DFT results

Q: What does PBE0-D3(BJ)//ωB97X-D3(BJ) give for gaseous SbCl3(OH2) (name: aquatrichloroantimony) (remark: not checked against measurements)?
A: The vertical IP is 10.13 eV, the adiabatic ionization potential is 9.55 eV, the vertical first electron affinity is 0.34 eV, the electron affinity (adiabatic, anion in loosely held pieces) is 1.96 eV and the VDE of the anion (dissociated into weakly bound fragments) is 3.95 eV.